Simulation summary

With r2SCAN+rVV10, we obtain for a Br atom (bonded to Ti, and to Ti of the surface; one of 4 alike) of intact adsorbed TiBr4 on clean TiN(100) slab (coverage = 0.86/nm2) a bonded Br–Ti distance of 2.54 Å, an adsorbate–surface Br–Ti bond length of 2.66 Å and a height h above the top non-H atom of the adsorbate-free slab of 2.6 Å.